First-principles data

## clean m-HfO2(001), surface Hf atom (bonded to 5 O, and to 2 Cl of the adsorbate; 0.7 Å below the adsorbate-free surface's top heavy atom) beside reacted TiCl4 (split into Cl3Ti (on Hf and O) and Cl (on Hf)), coverage 0.95 per nm²
r2SCAN on r2SCAN+rVV10 geometries results
remark: the surface is metastable, as it has a lower form; other products may be lower
ground-state Bader charge of Hf: 2.59 e
Bader charge of Hf with the core hole (hole charge included): 2.70 e

## model native oxide of Cu: Cu2O(100), bridging OH coverage 5.6 per nm², tricarbonyl(trimethylenemethane)ruthenium adsorbed on a full inhibitor layer of 3-hexyne (bound by hexyne + H* → C6H11*; 2.8 per nm²), 1.43 nm² cell
rev-vdW-DF2//r2SCAN+rVV10 results
remark: not checked against measurements
energy change on adsorption of the intact molecule (negative if bound): -0.42 eV

## β-Si3N4(0001) with 6.0 NH2 and 6.0 NH per nm², reaction N-H* + SiH4 → N-SiH3* + H2 (first ligand exchange), 1.50 nm² cell
r2SCAN+rVV10 results
zero-point vibrational contribution to the activation energy out of the adsorbed precursor state: -0.12 eV
change in the transition-state energy on including ZPE, versus separated reactants: -0.07 eV
ZPE shift of the initial-state adsorption energy (before reaction): 0.05 eV
change in the reaction energy on including ZPE, for separated reactants going to separated products: -0.16 eV

## bare (100) surface of TiN, ordered monolayer of the carboxylic acid C7H6O2 (R-COOH → RCOO* + ½ H2, R = phenyl), 3.74 molecules per nm², 1 per cell
rev-vdW-DF2 results
remark: this kind of calculation missed its lab check; such tilts were far too large
polar angle of the tail axis measured from the substrate normal: 3 °

## low-density non-crystalline InGaZnO4 (mass density 5.53 g/cm³), O atom (bonded to 2 In and 1 Ga; 2.98 Å from the defect) at an O vacancy (charge 0; the missing O was bonded to 2 In and 1 Ga; nearest metals In at 1.5 Å, In at 2.0 Å, Ga at 2.9 Å, Ga at 3.2 Å and In at 3.2 Å)
HSE06 on r2SCAN geometries results
remark: such values missed their lab check; a learned potential made the glass
¹⁷O quadrupolar coupling constant C_Q: 6.07 MHz

## one NH3 molecule on free-standing monolayer h-BN with a ten-atom hole (two fused rings) whose 8 rim atoms each carry one H, the relaxed defect's two sides differ, and one is called the upper
rev-vdW-DF2 on r2SCAN+rVV10 geometries results
remark: r2SCAN+rVV10 missed its lab check on the few such cases measured; a lower path may be missing; partly strain, at r2SCAN+rVV10's lattice constant; only a gas that has settled in a well meets a barrier
energy of the penetration transition state with respect to the free gas: -0.075 eV

## alpha-quartz GeO2, Na at an interstitial site (Na_i)
DD-RSH-CAM results
remark: a lower state may be missing; this method missed its lab check on levels
emission linewidth at 300 K for hole capture by the 0 charge state: 0.98 eV

## amorphous SiO2 with 4.1 OH/nm², reaction O-H* + MoCp2H2 → O-MoH(C5H5)2* + H2 (MoCp2H2 = bis(cyclopentadienyl)dihydridomolybdenum) at a full inhibitor layer of bis(dimethylamino)dimethylsilane (bound by SiMe2(NMe2)2 + H* → SiC4H12N* + C2H7N; 2.1 per nm²), less one molecule per cell,, 1.45 nm² cell, gas at 10 Pa
transition-state theory on ωB97M-V//r2SCAN+rVV10 results
remark: not checked against measurements; one patch of a glass that a learned potential made; the reference layer relaxed to a lower form; the slab has a lower form; with estimated vibrations
E_a for desorption of the gaseous product (Arrhenius, 250 °C): 0.00 eV
log10 k_des (k_des in s⁻¹) for the gaseous product at 250 °C: 12.3